Computed values

formula & system & method & remark & E_seg (vs. most stable site in bulk NiSi, negative = bound) [eV] \\
\hline
MnP-type NiSi (2 -3 5)/(-1 0 -1) asymmetric 104° grain boundary doped with interstitial oxygen & site ranked 2 of 156 from the most stable by a learned potential, 0.79 solute atoms per nm² & DFT (PBEsol) & not checked against measurements; may depend on the cell's size & -2.45 \\